{"compound": "gaseous Be(OH)⁻", "system": "singlet, anion of: hydroxoberyllium", "method": "ωB97X-D3(BJ)", "distance between Be and O [Å]": 1.476}
{"compound": "gaseous Be(OH)2", "system": "name: dihydroxoberyllium", "method": "ωB97X-D3(BJ)", "distance from central Be to ligand O [Å]": 1.434, "bond angle ∠(O–Be–O) [°]": 177}